Computed values

binary-encounter-Bethe (BEB) theory on G0W0 levels//ωB97X-D3(BJ) run on gaseous Al(EtCp)Me2, name: (ethylcyclopentadienyl)dimethylaluminium (remark: not checked against measurements) finished: total electron-impact ionization cross section at 70 eV = 27.7 Å², total electron-impact ionization cross section at 100 eV = 26.6 Å², total electron-impact ionization cross section at 200 eV = 20.6 Å², total electron-impact ionization cross section at 500 eV = 11.9 Å², total electron-impact ionization cross section at 1000 eV = 7.13 Å²
transition-state theory on PBEsol with r²SCAN+rVV10's prefactor run on a single Cr adatom at a close-packed step of W(110) (remark: the same calculation in r2SCAN+rVV10 missed its lab check on barriers; functionals disagree on its spin) finished: rate per path of hopping on the terrace (25 °C) = 990 s⁻¹, rate per path of hopping on the terrace (100 °C) = 78000 s⁻¹, rate per path of hopping on the terrace (250 °C) = 1.2e+07 s⁻¹, rate per path of hopping on the terrace (400 °C) = 1.8e+08 s⁻¹
rev-vdW-DF2 run on clean Mo(110) surface, band of the symmetric C-H stretch of CH3 bonded to three Mo (one mode per cell) at the reacting site after the step NMe2* → NMe* + CH3* (earlier: NMe2 is adsorbed alone), cell covering 1.1 square nanometres (remark: such values missed their lab check in r2SCAN+rVV10; the product may have lower forms) finished: harmonic wavenumber = 2652 cm-1
r²SCAN run on amorphous In-Ga-Zn-O (In:Ga:Zn = 10:1:1), O atom (bonded to 3 In and 1 Zn; 3.31 Å from the defect) at an O vacancy (charge 0; the missing O was bonded to 4 In; nearest metals In at 1.7 Å, In at 2.0 Å, In at 2.5 Å, In at 2.9 Å and Zn at 3.7 Å) (remark: not checked against measurements; a learned potential made the glass; with the core hole its sign may differ) finished: initial-state O 1s binding-energy shift (relative to its element's mean in the defect-free film) = 0.28 eV, initial-state O 1s binding-energy shift (relative to the same atom without the defect) = -0.01 eV